{"formula": "Mn–Rb pair (neutral atoms, isolated)", "case": "lowest-energy electronic solution found, vs. two non-interacting atoms", "xc": "scalar-relativistic MP2", "remark": "not checked against measurements; less sure, as one determinant describes the pair poorly", "interaction energy (1.5 Å apart) [eV]": 15.14, "interaction energy (1.6 Å apart) [eV]": 10.53, "interaction energy (2 Å apart) [eV]": 4.405, "interaction energy (2.2 Å apart) [eV]": 2.747, "interaction energy (2.4 Å apart) [eV]": 2.177}
{"formula": "V–Se pair (neutral atoms, isolated)", "case": "lowest-energy electronic solution found, vs. two non-interacting atoms", "xc": "scalar-relativistic PBE0", "remark": "not checked against measurements", "interaction energy (2 Å apart) [eV]": -3.340}
{"formula": "an isolated pair of neutral As and Y atoms", "case": "lowest electronic state found, relative to the separate atoms", "xc": "scalar-relativistic CCSD(T)", "remark": "not checked against measurements", "interaction energy (0.4 Å apart) [eV]": 3855.4, "interaction energy (0.45 Å apart) [eV]": 2758.3, "interaction energy (0.5 Å apart) [eV]": 2044.6, "interaction energy (0.6 Å apart) [eV]": 1113.0, "interaction energy (0.7 Å apart) [eV]": 627.0, "interaction energy (0.8 Å apart) [eV]": 380.3}
{"formula": "Sc–Re pair (neutral atoms, isolated)", "case": "lowest-energy electronic solution found, vs. two non-interacting atoms", "xc": "scalar-relativistic ωB97M-V", "remark": "not checked against measurements; lacks spin-orbit coupling, which matters here", "interaction energy (1.6 Å apart) [eV]": 4.576, "interaction energy (1.8 Å apart) [eV]": 0.743, "interaction energy (2 Å apart) [eV]": -0.711}
{"formula": "Fe–Kr pair (neutral atoms, isolated)", "case": "lowest-energy electronic solution found, vs. two non-interacting atoms", "xc": "scalar-relativistic LDA", "remark": "not checked against measurements", "interaction energy (0.6 Å apart) [eV]": 851.6, "interaction energy (0.7 Å apart) [eV]": 500.0, "interaction energy (0.8 Å apart) [eV]": 296.4, "interaction energy (0.9 Å apart) [eV]": 176.0, "interaction energy (1 Å apart) [eV]": 109.2, "interaction energy (1.1 Å apart) [eV]": 68.67}
{"formula": "Si–Rh pair (neutral atoms, isolated)", "case": "lowest-energy electronic solution found, vs. two non-interacting atoms", "xc": "scalar-relativistic PBE0", "remark": "not checked against measurements", "interaction energy (1.1 Å apart) [eV]": 57.70, "interaction energy (1.2 Å apart) [eV]": 33.88, "interaction energy (1.3 Å apart) [eV]": 19.15, "interaction energy (1.4 Å apart) [eV]": 9.943, "interaction energy (1.5 Å apart) [eV]": 4.156, "interaction energy (1.6 Å apart) [eV]": 0.542}
{"formula": "Sc–Zr pair (neutral atoms, isolated)", "case": "lowest-energy electronic solution found, vs. two non-interacting atoms", "xc": "scalar-relativistic r2SCAN", "remark": "not checked against measurements; r2SCAN's free Zr atom has a configuration that isn't the lowest in CCSD(T)", "interaction energy (0.9 Å apart) [eV]": 193.4, "interaction energy (1 Å apart) [eV]": 122.9, "interaction energy (1.1 Å apart) [eV]": 78.41, "interaction energy (1.2 Å apart) [eV]": 50.35, "interaction energy (1.3 Å apart) [eV]": 32.00, "interaction energy (1.4 Å apart) [eV]": 19.88}
{"formula": "Nb–Te pair (neutral atoms, isolated)", "case": "lowest-energy electronic solution found, vs. two non-interacting atoms", "xc": "scalar-relativistic PBE0", "remark": "not checked against measurements", "interaction energy (0.8 Å apart) [eV]": 612.7, "interaction energy (0.9 Å apart) [eV]": 385.2, "interaction energy (1 Å apart) [eV]": 252.7, "interaction energy (1.1 Å apart) [eV]": 169.4, "interaction energy (1.2 Å apart) [eV]": 114.4, "interaction energy (1.3 Å apart) [eV]": 77.69}
{"formula": "Co–Rb pair (neutral atoms, isolated)", "case": "lowest-energy electronic solution found, vs. two non-interacting atoms", "xc": "scalar-relativistic MP2", "remark": "not checked against measurements; far from CCSD(T), as second order isn't enough", "interaction energy (1.3 Å apart) [eV]": 21.60, "interaction energy (1.4 Å apart) [eV]": 11.80, "interaction energy (1.5 Å apart) [eV]": 6.452, "interaction energy (1.6 Å apart) [eV]": 4.881, "interaction energy (1.8 Å apart) [eV]": 1.284}
{"formula": "Ru–Sb pair (neutral atoms, isolated)", "case": "lowest-energy electronic solution found, vs. two non-interacting atoms", "xc": "scalar-relativistic ωB97M-V", "remark": "not checked against measurements", "interaction energy (0.8 Å apart) [eV]": 624.3, "interaction energy (0.9 Å apart) [eV]": 391.8, "interaction energy (1 Å apart) [eV]": 253.2, "interaction energy (1.1 Å apart) [eV]": 165.6, "interaction energy (1.2 Å apart) [eV]": 108.4, "interaction energy (1.3 Å apart) [eV]": 70.65}
{"formula": "an isolated pair of neutral B and Ge atoms", "case": "lowest electronic state found, relative to the separate atoms", "xc": "scalar-relativistic MP2", "remark": "not checked against measurements", "interaction energy (0.1 Å apart) [eV]": 11157.8, "interaction energy (0.125 Å apart) [eV]": 7735.0, "interaction energy (0.15 Å apart) [eV]": 5590.8, "interaction energy (0.2 Å apart) [eV]": 3171.4, "interaction energy (0.25 Å apart) [eV]": 1966.2, "interaction energy (0.3 Å apart) [eV]": 1313.3}
{"formula": "F–Sn pair (neutral atoms, isolated)", "case": "lowest-energy electronic solution found, vs. two non-interacting atoms", "xc": "scalar-relativistic ωB97M-V", "remark": "not checked against measurements", "interaction energy (0.2 Å apart) [eV]": 8315.3, "interaction energy (0.25 Å apart) [eV]": 5119.9, "interaction energy (0.3 Å apart) [eV]": 3361.5, "interaction energy (0.35 Å apart) [eV]": 2336.4, "interaction energy (0.4 Å apart) [eV]": 1684.7, "interaction energy (0.45 Å apart) [eV]": 1228.1}
{"formula": "Ru–Sn pair (neutral atoms, isolated)", "case": "lowest-energy electronic solution found, vs. two non-interacting atoms", "xc": "scalar-relativistic ωB97M-V", "remark": "not checked against measurements", "interaction energy (0.35 Å apart) [eV]": 8562.7, "interaction energy (0.4 Å apart) [eV]": 5884.1, "interaction energy (0.45 Å apart) [eV]": 4229.9, "interaction energy (0.5 Å apart) [eV]": 3140.9, "interaction energy (0.6 Å apart) [eV]": 1797.7, "interaction energy (0.7 Å apart) [eV]": 1029.0}
{"formula": "He–B pair (neutral atoms, isolated)", "case": "lowest-energy electronic solution found, vs. two non-interacting atoms", "xc": "scalar-relativistic r2SCAN", "remark": "not checked against measurements", "interaction energy (1.2 Å apart) [eV]": 2.104, "interaction energy (1.3 Å apart) [eV]": 1.641, "interaction energy (1.4 Å apart) [eV]": 1.292, "interaction energy (1.5 Å apart) [eV]": 1.015, "interaction energy (1.6 Å apart) [eV]": 0.792, "interaction energy (1.8 Å apart) [eV]": 0.467}
{"formula": "Ne–Ca pair (neutral atoms, isolated)", "case": "lowest-energy electronic solution found, vs. two non-interacting atoms", "xc": "scalar-relativistic r2SCAN", "remark": "not checked against measurements", "interaction energy (0.4 Å apart) [eV]": 943.5, "interaction energy (0.45 Å apart) [eV]": 705.0, "interaction energy (0.5 Å apart) [eV]": 519.8, "interaction energy (0.6 Å apart) [eV]": 288.1, "interaction energy (0.7 Å apart) [eV]": 169.4, "interaction energy (0.8 Å apart) [eV]": 106.6}
{"formula": "Na–Ba pair (neutral atoms, isolated)", "case": "lowest-energy electronic solution found, vs. two non-interacting atoms", "xc": "scalar-relativistic Hartree-Fock", "remark": "not checked against measurements", "interaction energy (3 Å apart) [eV]": 0.802, "interaction energy (3.25 Å apart) [eV]": 0.436, "interaction energy (3.5 Å apart) [eV]": 0.168}
{"formula": "Ne–Kr pair (neutral atoms, isolated)", "case": "lowest-energy electronic solution found, vs. two non-interacting atoms", "xc": "scalar-relativistic LDA", "remark": "the same calculation in r2SCAN missed its lab check on noble gases' repulsion below 80 eV", "interaction energy (1.6 Å apart) [eV]": 8.149, "interaction energy (1.8 Å apart) [eV]": 3.923, "interaction energy (2 Å apart) [eV]": 1.790, "interaction energy (2.2 Å apart) [eV]": 0.765, "interaction energy (2.4 Å apart) [eV]": 0.293, "interaction energy (2.6 Å apart) [eV]": 0.088}
{"formula": "Rb–Ru pair (neutral atoms, isolated)", "case": "lowest-energy electronic solution found, vs. two non-interacting atoms", "xc": "scalar-relativistic CCSD(T)", "remark": "not checked against measurements", "interaction energy (1 Å apart) [eV]": 191.4, "interaction energy (1.1 Å apart) [eV]": 120.5, "interaction energy (1.2 Å apart) [eV]": 76.57, "interaction energy (1.3 Å apart) [eV]": 49.16, "interaction energy (1.4 Å apart) [eV]": 31.66, "interaction energy (1.5 Å apart) [eV]": 19.97}
{"formula": "Mn–Ir pair (neutral atoms, isolated)", "case": "lowest-energy electronic solution found, vs. two non-interacting atoms", "xc": "scalar-relativistic CCSD(T)", "remark": "not checked against measurements", "interaction energy (0.3 Å apart) [eV]": 10571.6, "interaction energy (0.35 Å apart) [eV]": 7017.6}
{"formula": "an isolated pair of neutral N and K atoms", "case": "lowest electronic state found, relative to the separate atoms", "xc": "scalar-relativistic ωB97M-V", "remark": "not checked against measurements", "interaction energy (0.8 Å apart) [eV]": 71.75, "interaction energy (0.9 Å apart) [eV]": 41.06, "interaction energy (1 Å apart) [eV]": 23.97, "interaction energy (1.1 Å apart) [eV]": 14.48, "interaction energy (1.2 Å apart) [eV]": 9.156, "interaction energy (1.3 Å apart) [eV]": 6.077}
{"formula": "an isolated pair of neutral Mn and Cs atoms", "case": "lowest electronic state found, relative to the separate atoms", "xc": "scalar-relativistic MP2", "remark": "not checked against measurements; far from CCSD(T), as second order isn't enough", "interaction energy (1.5 Å apart) [eV]": 20.26}
{"formula": "single gas-phase pair of neutral P atoms", "case": "lowest-energy electronic solution found, vs. two non-interacting atoms", "xc": "scalar-relativistic LDA", "remark": "not checked against measurements", "interaction energy (1.5 Å apart) [eV]": -1.007, "interaction energy (1.6 Å apart) [eV]": -3.813, "interaction energy (1.8 Å apart) [eV]": -6.069}
{"formula": "Ge–Hf pair (neutral atoms, isolated)", "case": "lowest-energy electronic solution found, vs. two non-interacting atoms", "xc": "scalar-relativistic LDA", "remark": "not checked against measurements", "interaction energy (0.8 Å apart) [eV]": 456.3, "interaction energy (0.9 Å apart) [eV]": 276.1}
{"formula": "Be–Sr pair (neutral atoms, isolated)", "case": "lowest-energy electronic solution found, vs. two non-interacting atoms", "xc": "scalar-relativistic CCSD(T)", "remark": "not checked against measurements; less sure, as one determinant describes the pair poorly", "interaction energy (1.2 Å apart) [eV]": 20.94, "interaction energy (1.3 Å apart) [eV]": 15.06, "interaction energy (1.4 Å apart) [eV]": 11.23, "interaction energy (1.5 Å apart) [eV]": 8.675, "interaction energy (1.6 Å apart) [eV]": 6.905, "interaction energy (1.8 Å apart) [eV]": 4.625}